Simulation summary

Mn11Ta4O21 (P-3c1) was studied in r2SCAN+U, where its electron density of states mass equals 1.0 m_e, its effective density of conduction states at 300 K equals 2.6e+19 per cm³, its distance to the next conduction band of its spin equals 0.03 eV, its hole mass equals 5.0 m_e, its hole density of states mass equals 5.1 m_e and its effective density of valence states at 300 K equals 2.9e+20 per cm³.